a-Al₂O₃/a-InGaZnO₄ interface with a nearby oxygen vacancy, d = 3.2 Å from interface 1 into a-Al₂O₃, local coordination 4 × Al / hybrid DFT (HSE06) (remark: one site in one model; one charge is only metastable; the defect moves or rebonds away from this site; a lower structure may be missing; this method missed its lab check; includes rebonding) / optical (vertical) transition level ε_opt(+1→+2) with respect to the valence band maximum of amorphous InGaZnO₄ 1.86 eV / mass-weighted structural difference between the equilibrium geometries in charge states +2 and +1 11.6 amu^½ Å
oxygen vacancy near the a-SiO₂/a-InGaZnO₄ interface (model 2), d = 0.5 Å from interface 2 into a-SiO₂, first shell 1 Si / 2 Zn / hybrid DFT (HSE06) (remark: one site in one model; one charge is only metastable; includes a wider rearrangement of the stack; not converged with the cell's size; this method missed its lab check; includes rebonding) / optical (vertical) transition level ε_opt(+1→+2) with respect to the valence band maximum of amorphous InGaZnO₄ 0.51 eV / reorganisation energy released in charge state +2 after vertical charge transition from +1 2.60 eV / mass-weighted structural difference between the equilibrium geometries in charge states +2 and +1 12.2 amu^½ Å